When CaYAgIn (space group F$\bar{4}$3m) is calculated with vdW-DF-C09, the formation energy is -0.46 eV/atom.
When TiMoSi$_2$C$_4$ (space group P3m1) is calculated with r2SCAN+SOC, the formation energy is 0.01 eV/atom.
When LiH$_2$N (space group P$\bar{4}$2$_1$m) is calculated with HSE06+D3(BJ) (remark: doubtful: it includes the strain energy of another functional's geometry), the formation energy is -0.59 eV/atom. In the lab, LiH2N (tetragonal, I-4) shows a formation enthalpy of -0.472 eV/atom (298 K).
We ran DFT-PBEsol on Ti$_4$TaCu$_3$ (space group P4/mmm) and found that its formation energy is -0.03 eV/atom.
When Cd$_3$S$_2$Te (space group P3m1) is calculated with DFT-r2SCAN, the formation energy is -0.69 eV/atom.
We ran r2SCAN+rVV10 on Na$_2$LiTaS$_4$ (space group P$\bar{4}$2m) and found that its formation energy is -1.30 eV/atom.
We ran DFT (LDA) on AuPbAs (space group R3m) (remark: doubtful: it includes the strain energy of another functional's geometry) and found that its formation energy is 0.36 eV/atom.
We ran optB88-vdW on VTi2S3Se3 (space group P3m1) (remark: doubtful: it includes the strain energy of another functional's geometry) and found that its formation energy is -1.20 eV/atom.